| crystal | case | functional | remark | result |
|---|---|---|---|---|
| amorphous In-Ga-Zn oxide (In:Ga:Zn = 2:1:3) | Zn atom (bonded to 5 O; 3.58 Å from the defect) at interstitial H (charge -1; as a hydroxyl; nearest metals Zn at 2.4 Å, Ga at 2.5 Å, Ga at 2.5 Å, Ga at 2.6 Å and Zn at 3.3 Å) | DFT (r2SCAN) | such values missed their lab check; a learned potential made the glass; metals trap two of the electrons, and in HSE06 such forms are almost never as stable as charge +1; includes a lasting rearrangement of the glass | quadrupole coupling C_Q of ⁶⁷Zn 16.0 MHz; field-gradient asymmetry η 0.41 |
| bond scission in Ta(CH3)3Cl2* to give Ta(CH3)2Cl2* and CH3* on Si-terminated TaSi2(10-12) with a pre-existing Ta adlayer of 17.7 atoms per nm² | cell cross-section 1.53 nm^2 | harmonic transition-state theory on rev-vdW-DF2 | this method missed its lab check on clean surfaces' barriers; the layer has a lower arrangement that the search missed; the surface itself rearranges; the saddle is mainly another motion than the bond's breaking; may be too fast, as any rise to the separated fragments isn't counted | log10 of the reaction probability per collision from the gas (300 °C) 0.0 |
| α-cristobalite SiO2(101) with 4.9 single silanols per nm² | C atom (in C4H9O2Sb; bonded to H, O and C) of the adsorbed product of the step O-Sb(OEt)2* + H → O-Sb(OEt)(OCHMe)* + H2 (earlier: Sb(OEt)3 binds at O-H and loses OEt as EtOH), coverage 0.61 per nm² | r²SCAN on r²SCAN+rVV10 geometries | the product may have lower forms | Bader charge of C (ground state) 0.47 e; local spin moment of C (ground state) 0.43 μB |
| Ir(111) (clean) | band of the C-H stretch of CH bonded to two C and Ir (the lower in wavenumber of 2 such; one mode per cell) at the reacting site after the step RuCp2 → Ru(C5H5)* + C5H5*, supercell cross-section 1.0 nm² | r²SCAN+rVV10 | such values missed their lab check in r2SCAN+rVV10; the product may have lower forms | harmonic wavenumber 3096 cm-1; anharmonic wavenumber (Morse estimate) 2964 cm-1; harmonic wavenumber with D in place of H 2282 cm-1 |